r2SCAN+rVV10 run on a free-standing (001) film of 6 cation layers cut from monoclinic (P21/c) ZrO2, with 2 HCl taken up on each face per 27 Å² cell (remark: not checked against measurements) finished: longitudinal surface stress along the 5.13 Å edge of the surface cell (negative if compressive) = -3.80 N/m, surface stress perpendicular to the 5.13 Å cell edge (tensile positive) = -1.40 N/m, magnitude of the surface shear stress along the 5.13 Å cell edge = 1.13 N/m